[rev-vdW-DF2] BMe3 adsorbed on bare Ir(111), coverage 0.98 per nm², intact (remark: at best metastable, as a reacted form is lower in r2SCAN+rVV10): shortest bond from adsorbate H to surface Ir = 1.87 Å